Computed values

the reaction Ti(N(CH3)2)3Cp(g) + 3 AlH3(N(CH3)3)(g) → Al3Ti(s) + 3 N(CH3)3(g) + 3 CH3NCH2(g) + 3/2 C2H4(g) + 3/2 H2(g) + 2 CH4(g)
functional: ωB97M(2) with measured sublimation enthalpies and rev-vdW-DF2's formation energy of the solid
remark: the same calculation in ωB97M-V missed its lab check
reaction enthalpy at 298 K: 2.11 eV

an isolated pair of neutral Sr and Cd atoms, lowest electronic state found, relative to the separate atoms
functional: scalar-relativistic MP2
remark: not checked against measurements
interaction energy (3 Å apart): 0.344 eV
interaction energy (3.25 Å apart): 0.095 eV
interaction energy (3.5 Å apart): -0.020 eV

Zr–Rh pair (neutral atoms, isolated), lowest electronic state found, relative to the separate atoms
functional: scalar-relativistic LDA
remark: not checked against measurements
interaction energy (0.7 Å apart): 872.3 eV
interaction energy (0.8 Å apart): 517.3 eV
interaction energy (0.9 Å apart): 302.4 eV
interaction energy (1 Å apart): 177.5 eV
interaction energy (1.1 Å apart): 104.3 eV
interaction energy (1.2 Å apart): 60.36 eV

*NCCHO → *CHCN + *O over Cu(111)
functional: optB88-vdW//rev-vdW-DF2
remark: the same calculation in rev-vdW-DF2 missed its lab check
activation barrier from the adsorbed reactant: 1.18 eV
energy of the transition state relative to the gas-phase reactant: 0.49 eV

Si(001)-(2×1) surface terminated with hydrogen except at the reaction site, band of the Ge-H stretch of GeH2 bonded to two Si (the lower in wavenumber of 2 such; one mode per cell) at the reacting site before the step Cl* + H* → HCl(g) (with both atoms from the first of two neighbouring top atoms that aren't dimerised (SiH-Cl and GeH-H); each site atom also has an outer H), 2.4 nm² cell
functional: rev-vdW-DF2
remark: not checked against measurements
infrared intensity (per cell, field normal to the surface): 4.9 km/mol

Pd5TlSe (P4/mmm), r2SCAN structure
functional: HSE06 + Boltzmann transport with a constant mean free path
remark: not checked against measurements
transverse orbital magnetoresistance Δρ/ρ (averaged over three axes, with field times mean free path at 100 T nm): 1.4 %
transverse orbital magnetoresistance Δρ/ρ (averaged over three axes, with field times mean free path at 1000 T nm): 40 %
longitudinal orbital magnetoresistance Δρ/ρ (averaged over three axes, with field times mean free path at 100 T nm): 0.61 %
longitudinal orbital magnetoresistance Δρ/ρ (averaged over three axes, with field times mean free path at 1000 T nm): 15 %

gaseous PtF2, name: platinum difluoride
functional: binary-encounter-Bethe (BEB) theory on Hartree-Fock orbitals with an ωB97M-V threshold
remark: not checked against measurements; Hartree-Fock's electronic state may differ from DFT's
total electron-impact ionization cross section at 12 eV: 0.0190 Å²
total electron-impact ionization cross section at 15 eV: 0.216 Å²
total electron-impact ionization cross section at 20 eV: 1.15 Å²
total electron-impact ionization cross section at 30 eV: 3.20 Å²
total electron-impact ionization cross section at 50 eV: 5.27 Å²
total electron-impact ionization cross section at 70 eV: 6.07 Å²

gadolinium-doped ZrO₂ in the polar Pca2_1 phase, Gd on 6.25% of cation sites with compensating V_O on 1.56% of O sites, (111) film at 0% biaxial strain, one quasi-random Zr30Gd2O63 cell, uniform polarization reversal through the tetragonal structure
functional: HSE06 on r2SCAN+rVV10 geometries
remark: 4f levels left out
theoretical band gap (at the transition state): 5.28 eV

gadolinium-doped tetragonal HfO₂ (space group P42/nmc) with Gd on 12.5% of its cation sites and compensating vacancies on 3.12% of its O sites, clamped to the polar phase's (111) plane at -2% biaxial strain, in its own lowest orientation, one quasi-random Hf28Gd4O62 cell
functional: r2SCAN+rVV10
remark: the tetragonal cell is distorted, and is tetragonal only on average
mean Born effective charge of Gd: 4.02 e
mean Born effective charge of Hf: 5.21 e
mean Born effective charge of O: -2.61 e

surface reaction MoO(OH)I₂(ads) + H(ads) → MoOI₂(ads) + H₂O(ads) on Mo(111)
functional: harmonic transition-state theory on optB88-vdW//rev-vdW-DF2
remark: the same calculation in rev-vdW-DF2 missed its lab check on barriers; a bond is so stretched that an adsorbate may be little more than its pieces; the barrier may be far too high, as the path may not begin at the reactant's lowest pose; probably too high; only an estimate, as no saddle converged
log10 of the backward rate constant in s⁻¹ (300 °C, per site at unit coverages): 2.4

polar o-phase (Pca21) Hf₀.₅Zr₀.₅O₂ (001) film with 6 layers of metal ions and vacuum on both sides, polar axis c, Hf and Zr in alternate planes, 1×2 cell, with 2 × (OH⁻ added on the positive face and H⁺ added on the negative face), doped with 1 Ge for Hf per 53 Å² cell, dopants in the outermost cation layer at the polarization's negative face
functional: PBEsol on r2SCAN+rVV10 geometries
remark: not checked against measurements; includes a lasting rearrangement of the host
solution energy (taking up rutile GeO2 and giving off monoclinic HfO2): -0.661 eV per Ge

ZrF₄ (β polymorph), (100) surface, ligand transfer F* + SiCl(CH3)3 → Cl* + SiF(CH3)3, which hands Cl to a top Zr atom (originally bonded to 6 F), 1.54 nm² cell
functional: rev-vdW-DF2//r2SCAN+rVV10
remark: r2SCAN+rVV10 missed its lab check on barriers; a lower path may exist
activation barrier (from the adsorbed state): 0.94 eV
transition-state energy (relative to the separated reactants): 0.12 eV
reverse barrier (from the adsorbed products): 0.85 eV
overall barrier (largest rise from any state to a later one, desorption included): 0.94 eV